Computed values

Sn₂HgMgP₄ (space group No. 82)
functional: perturbation theory (r2SCAN)
clamped-ion permittivity ε_∞ used for AMSET transport calculations: 10.5